r²SCAN+rVV10 run on Hf₀.₅Zr₀.₅O₂:(Sc,W) in the polar Pca2₁ phase, on 12.5% and 6.25% of cation sites respectively, cell and ions relaxed to zero stress, single Hf₁₃Zr₁₃Sc₄W₂O₆₄ SQS cell finished: average dynamical charge of Sc, Born (transverse) = 4.07 e, average dynamical charge of Hf, Born (transverse) = 5.28 e, average dynamical charge of Zr, Born (transverse) = 5.34 e, average dynamical charge of W, Born (transverse) = 6.66 e, average dynamical charge of O, Born (transverse) = -2.62 e